When Cs2RbKH4 (Cmmm) is calculated with r²SCAN, the static dielectric constant κ is 12.6.

We ran r²SCAN on Na2Al2PoTe3 (Fmm2) and found that its static dielectric constant κ is 17.8.

We ran GGA-PBEsol on BaCu2SiS3Se (P1) and found that its static dielectric constant κ is 11.0.

When KNa2SbO4 (I-42m) is calculated with r²SCAN, the static dielectric constant κ is 6.8.

We ran r²SCAN on InAl2N3 (P3m1) (+2.25% biaxial strain in the (10-10) plane) (remark: doubtful) and found that its static dielectric constant κ is 10.0.

We ran BLYP+D3(BJ)-ATM on BeZn3Te4 (P-43m) and found that its static dielectric constant κ is 10.6.

When ordered In0.5Al0.5Se (Cc) is calculated with GGA-PBEsol (remark: doubtful: it relaxed to a cell whose proportions differ from the given one's by over 8%), the static dielectric constant κ is 25.0.

When NaGaSeTe (I212121) is calculated with r²SCAN, the static dielectric constant κ is 9.2.